DFT results

r2SCAN ΔSCF predicts that the beryllium-germanium pair (Be_C–Ge_C) in cubic diamond (carbon) (charge 0, atom: Be with 6 C at 1.62 to 1.97 Å and 1 Ge at 1.98 Å, part of the defect) (remark: such values missed their lab check, which had only other elements; one k-point can split like atoms by about 0.3 eV) has a Be 1s XPS chemical shift vs. Be on the C site (q = -2) of 6.33 eV.